Compound & System & Functional & Remark & Zero-point energy correction to the barrier [eV] & Preexponential factor A at 300 °C [s⁻¹] \\
\hline
N diffusion into the Mo(111) surface & the most weakly bound atom of an adsorbed layer of 9.7 N atoms/nm² (5 per cell), with the others left on the surface, from its most stable site on the surface to that up to 2.15 Å deep & rev-vdW-DF2 & not checked against measurements; the layer reconstructs the surface, and other reconstructions may be lower; a whole plane shifted sideways, so it may depend on the slab's size; rough, as the saddle is mainly a motion of other atoms; the saddle leads to a state with another adatom moved & -0.02 & 5.9e+12 \\
penetration of atomic fluorine into the aluminum-terminated (100) surface of RuAl & the most weakly bound atom of an adsorbed layer of 9.8 F atoms/nm² (7 per cell), with the others left on the surface, from its most stable site on the surface to that up to 2.15 Å deep & rev-vdW-DF2 & not checked against measurements; rough, as the saddle is mainly a motion of other atoms; the saddle leads to a state with another adatom moved & 0 & 2.9e+12 \\
O migration toward the Sc-terminated (010) face of ScSi from below & axes c < a < b, the most weakly bound atom of an adsorbed layer of 5.2 O atoms/nm² (3 per cell), with the others left on the surface, from its most stable site 2.15 to 4.3 Å deep to that up to 2.15 Å deep & rev-vdW-DF2 & not checked against measurements; metastable, as a structure with a displaced host atom lies lower; rough, as the saddle is mainly a motion of other atoms; the saddle leads to a state with a displaced host atom & -0.02 & 7.3e+12 \\